With AM05, we obtain for CaPdO3 (space group R-3) (remark: doubtful: it includes the strain energy of another functional's geometry) a formation energy of -1.4 eV/atom.